First-principles data

1. wurtzite GaN (P63mc), Co on Ga's site, charge -1, 3 unpaired electrons, no free-carrier scattering, 1e20 defects/cm³, 300 K, relaxation-time approximation: HSE06 (partly with r²SCAN force constants) + T-matrix and Boltzmann transport (remark: the same calculation in r2SCAN missed its lab check on dopants that give free carriers; the defect's scattering is probably a little low; leaves out scattering by the defect's spin or reorientation) frequency below which phonons contribute 50% of κL 2.8 THz, phonon MFP Λ at κ_cum/κL = 50% 540 nm
2. clean W(110) single-crystal surface, ordered monolayer of the phosphonic acid C6H6F9O3P (R-PO(OH)2 → RPO3H* + ½ H2, R = 1H,1H,2H,2H-perfluorohexyl), molecules packed at 2.83 per nm², 1 to a cell: r²SCAN+rVV10 on rev-vdW-DF2 geometries (remark: not checked against measurements) per-molecule reaction energy ΔEr (from the uncoated surface and gaseous reactant, ΔEr < 0 favorable) -3.11 eV, work function of the unfunctionalized surface 5.03 eV
3. Σ5 (430)/(100)[001] asymmetric tilt grain boundary in bcc Nb: GGA-PBEsol (remark: not checked against measurements; may depend on the cell's size) separation work 3.79 J m⁻²
4. step H2* + F* → HF* + H* on Ir(111) with a preadsorbed F coverage of 7.8 nm⁻², surface cell area 1.03 nm²: harmonic transition-state theory on r²SCAN+rVV10//rev-vdW-DF2 (remark: the same calculation in rev-vdW-DF2 missed its lab check on clean surfaces' barriers; an adsorbed state may be short-lived; may be too fast, as any rise to the separated fragments isn't counted) 200 °C forward rate constant per site at unit coverages, log10(k/s⁻¹) 11.2, 300 °C forward rate constant per site at unit coverages, log10(k/s⁻¹) 11.4, 400 °C forward rate constant per site at unit coverages, log10(k/s⁻¹) 11.5
5. Pt (Fm-3m), free-standing 0.74 nm diameter [110] nanowire, 8 atoms per repeat: GGA-PBEsol (remark: this method missed its lab check on elements' work functions) workfunction ϕ 5.54 eV
6. amorphous In2O3, O atom (bonded to 3 In; 2.84 Å from the defect) at interstitial H (charge +1; as a hydroxyl; nearest metals In at 2.6 Å, In at 2.6 Å, In at 2.8 Å, In at 2.8 Å and In at 3.5 Å): LAK on r²SCAN geometries (remark: such values missed their lab check; a learned potential made the glass) ¹⁷O C_Q 3.65 MHz
7. hydroxylated monoclinic HfO2(-111) surface (2.3 terminal OH/nm², 2.3 bridging OH/nm²), Cl atom (in Cl4Mo; bonded to Mo, and to Hf of the surface; Cl-Mo 2.61 Å, Cl-surface Hf 2.57 Å) of the adsorbed product of the step O-H* + MoCl5 → O-MoCl4* + HCl, coverage 0.76 × 10¹⁴ cm⁻²: r²SCAN on r²SCAN+rVV10 geometries (remark: the product may have lower forms) initial-state Bader charge of Cl (no core hole) -0.64 e, net Bader charge of the core-ionized chlorine atom, core-hole charge included 0.04 e, Bader electron gain ΔN of the adsorbate in response to core ionization (overestimates the transferred charge) 0.28
8. sublimation 1/2 Al2(StBu)6(s) → AlC12H27S3(g), molecular crystal, space group P-1, 1 formula unit per primitive cell, an ordered model of a disordered crystal: PBE0-D4//rev-vdW-DF2 (remark: the same calculation in rev-vdW-DF2 missed its lab check on differences between like compounds) static-lattice sublimation energy 162.4 kJ/mol, Δ_subH at 298 K (approximated by static Δ_subE − 2RT) 157.5 kJ/mol
9. volume diffusion of B in BCC Mo: GGA-PBEsol (remark: the same calculation in r2SCAN missed its lab check) activation energy for diffusion (including any defect formation energy) 1.24 eV
10. elemental silicon (Si) (Fd-3m), Te replacing Si at the coherent twin interface with (111) twin plane, charge state 0: r²SCAN (VASP) (remark: not checked against measurements; no larger than its uncertainty) change in fault energy per 1% of sites, estimated for a dilute random solid solution 0.2 mJ/m²
11. gas-phase dissociative electron attachment e⁻ + ZnH(tBu) → Zn(tBu) + H⁻: ωB97M-V//ωB97X-D3(BJ) (remark: not checked against measurements) thermochemical threshold at 0 K 2.45 eV
12. C migration (inward) at Mo3Si(110) (Si termination), 1.5 C/nm², most stable site at depth ≤ 2.15 Å → most stable site at 2.15–4.3 Å depth: r²SCAN+rVV10 on rescaled rev-vdW-DF2 geometries (remark: not checked against measurements) overall activation barrier Ea (not ZPE-corrected) 1.75 eV
13. an antiparallel bilayer of PtSe2 with its upper layer shifted 1/6 of the cell's long diagonal from AbC CbA stacking, under a vertical pressure of 8 GPa, sites lettered from the bottom, anions in capitals, AbC AcB is at 1/3: r²SCAN+rVV10 (remark: not checked against measurements) ΔE (ΔH) relative to AbC AcB stacking 330.72 meV per unit cell, vdW gap d_vdW (atomic plane to atomic plane) 2.777 Å, electrostatic potential difference (vacuum above minus vacuum below) 37.8 mV
14. SiH3I adsorbed on Si-terminated tetragonal WSi2(112): optB88-vdW//rev-vdW-DF2 (remark: the same calculation in rev-vdW-DF2 missed its lab check on binding energies) harmonic ΔG_ads at 200 °C, 10 Pa 0.61 eV, harmonic ΔG_ads at 300 °C, 10 Pa 0.84 eV, harmonic ΔG_ads at 400 °C, 10 Pa 1.06 eV
15. Ta2Si (I4/mcm), jump of one host Si atom into a neighboring Si vacancy, 2.53 Å jump with fractional vector 0, 0, 0.5: r²SCAN (remark: not checked against measurements) migration energy Em 1.41 eV
16. a-LaAlO3, reaction La-O + HF → La-F + H-O of one molecule with one La-O bond, one representative site: d(La–O) = 2.59 Å, attacked La neighbors 7 O, leaving O neighbors 1 Al + 3 La, ∠La–O–X = 92°, 99°, 102° from this bond: rev-vdW-DF2 on r²SCAN+rVV10 geometries (remark: the same calculation in r2SCAN+rVV10 missed its lab check on reaction energies; a learned potential made the glass; other bonds change too; the search is unsure in glasses with a metal; the molecule falls apart with no barrier) energy of reaction from the separated gas molecule and glass, negative when energetically favored -0.44 eV